Computed values

Si4O5N2 on Si(001), N atom (bonded to 3 Si at 1.74 to 1.75 Å; 2.8 Å from the defect's centre; 1.4 Å into the amorphous Si4O5N2 from the interface) at a Si dangling bond (backed by three Si, a centre of the Pb family) with N in place of the Si (charge 0; 0.8 Å into the Si from the interface) in a stack by HSE (remark: one small model of the interface) => IAO atomic charge of nitrogen in the electronic ground state -1.13 e
Al2O3 film on the Al0.25Ga0.75N(0001) substrate, N atom (bonded to 2 Al at 1.89 to 2.15 Å and 2 Ga at 1.94 to 1.96 Å; 3.2 Å from the defect's centre; 0.8 Å into the Al0.25Ga0.75N from the interface at the N face (000-1) of Al0.25Ga0.75N) at an N dangling bond (backed by three Al) (charge 0; spin moment 1 μB; 1.3 Å into the Al0.25Ga0.75N from the interface at the N face (000-1) of Al0.25Ga0.75N) in a stack by HSE (remark: one small model of the interface; the glass has partly ordered) => IAO atomic charge of nitrogen in the electronic ground state -0.92 e
Si3N4/GaN stack with interfaces on the polar GaN faces, N atom (bonded to 3 Si at 1.75 to 1.86 Å; 3.3 Å from the defect's centre; 2.8 Å into the amorphous Si3N4 from the interface at the N face (000-1) of GaN) at interstitial H (charge +1; 0.2 Å into the amorphous Si3N4 from the interface at the N face (000-1) of GaN) in a stack by HSE (remark: one small model of the interface) => IAO atomic charge of nitrogen in the electronic ground state -1.05 e
SiO2-covered Si3N4, N atom (bonded to 3 Si at 1.66 to 1.93 Å; 3.6 Å from the defect's centre; 4.0 Å into the amorphous Si3N4 from the other interface) at a Si dangling bond (backed by three N) with Sb in place of the Si (charge -2; 6.5 Å into the amorphous Si3N4 from the interface) in a stack by HSE (remark: one small model of the interface; the defect has rebonded away from its first site) => IAO atomic charge of nitrogen in the electronic ground state -1.16 e
SiO2 on 4H-SiC(0001) and (000-1), added N atom (bonded to 1 C at 1.62 Å and 3 Si at 1.90 to 1.96 Å; 0.1 Å into the 4H-SiC from the interface at the Si face (0001) of 4H-SiC) at a C dangling bond (backed by three Si, a C adatom over a second-layer C) with N in place of the C (charge +2; 0.1 Å into the 4H-SiC from the interface at the Si face (0001) of 4H-SiC) in a stack by HSE (remark: one small model of the interface) => IAO atomic charge of nitrogen in the electronic ground state -0.62 e